First-principles data

[WC] L10 PtFe(110) surface, 7.6 Å thick film: net magnetic moment μ = 1.71 μ_B/atom
[HSE06@PBE] rutile HfO2(001) surface (P42/mnm, no. 136), 9.6 Å thick film: CBM depth below vacuum = 1.70 eV [expt.: HfO2 (phase not stated): electron affinity 2.7 eV]
[PBE] InGaAsP (Pmc21): cell volume per atom = 24.9 A^3/atom
[PBE] TaVC2 (R-3m, no. 166), W replacing Ta (W_Ta), 1/7 substitution: electronic density of states near the Fermi level (within about 0.4 eV) = 0.452 states/eV per atom
[MACE-MPA-0 (machine-learned potential)] NbTaTi2C4 (R3m, no. 160), neutral Ta on the Nb site (Ta_Nb), supercell size: 32 atoms, reference: pure elements: energy of formation = -0.27 eV
[PBE] layered hexagonal AlN(10-10) surface, 11.5 Å thick film: ⟨dNN⟩ = 1.897 angstrom, geometric slab thickness excluding atomic radii = 9.618 angstrom, minimum nearest-neighbour distance = 1.871 angstrom
[r²SCAN+D3(BJ)] MgCl2 (Pmma, no. 51): cell parameter a = 6.187 angstrom, b = 3.586 angstrom, unit cell dimension c = 6.039 angstrom, density ρ = 2.359 g/cm³, ⟨dNN⟩ = 2.440 angstrom, average interlayer spacing = 6.039 angstrom [expt.: MgCl2 (R-3m): density 2.325 g/cm³ (298 K)]
[LDA] Mo2SSe3 (P3m1, no. 156), neutral S on the Se site (S_Se) (site 1 of 3), supercell size: 24 atoms, reference: pure elements (remark: doubtful: it includes the strain energy of another functional's geometry): energy of formation = -0.51 eV
[PBEsol] Al2PtCo(010) surface (Pmc21, no. 26), 10.3 Å thick film: electronic density of states near the Fermi level (within about 0.2 eV) = 0.760 states/eV per atom
[PBE] TiHfO4 (P2/c, no. 13): cell parameter a = 5.510 angstrom, b = 5.523 angstrom, unit cell dimension c = 5.809 angstrom, density ρ = 6.181 g/cm³, ⟨dNN⟩ = 1.962 angstrom, lattice angle β of the conventional cell = 118.0 deg [expt.: TiHfO4 (Pbcn): density 7.21 g/cm³]
[PBEsol] Zn3MgO4(010) surface (Cm, no. 8), 4.9 Å thick film: CBM depth below vacuum = 3.96 eV
[LDA] gamma-SnF2(001) surface (P41212, no. 92), 6.1 Å thick film: calculated VBM–CBM gap = 2.84 eV